Computed values

Crystal; Space group; Method; Result
SrCa(SO4)2; Amm2; HSE06; calculated band gap 7.93 eV
RhNa3H6; P21/c; r2SCAN; "crystallographic density Dx 2.78 g/cm3; energy above the convex hull of competing phases 21 meV/atom; E_coh per atom 2.66 eV/atom"